Compound; Symmetry; Method; Energy of formation [eV/atom]
CuZn5; P-62m; r2SCAN+rVV10; -0.07